DFT results

1. 4H-silicon carbide, zinc-for-silicon substitution, 4H polytype, hexagonal (h) Si site, charge -1, 1 unpaired electron, no free-carrier scattering, 1e20 defects/cm³, averaged over directions: PBEsol (partly with r²SCAN force constants) + T-matrix and Boltzmann transport (remark: the same calculation in r2SCAN missed its lab check on dopants that give free carriers; the defect's scattering is probably a little low; leaves out scattering by the defect's spin or reorientation; rough, as its electronic state depends on the k-points; sensitive to a small gap between the defect's levels) lattice thermal conductivity at 300 K with defect scattering from force-constant changes only 222 W/(m K)
2. indium gallium zinc oxide (ZnInGaO$_4$) (space group R3m), iron-for-indium substitution, ordered model, charge +1, 4 unpaired electrons, no free-carrier scattering, 1e20 defects/cm³, averaged over directions: r²SCAN + T-matrix and Boltzmann transport (remark: this method missed its lab check on dopants that give free carriers; the defect's scattering is probably a little low; leaves out scattering by the defect's spin or reorientation; the change in the bonds probably reaches beyond the atoms calculated; the real, disordered material conducts heat much less well) lattice thermal conductivity at 300 K with defect scattering from force-constant changes only 20.2 W/(m K)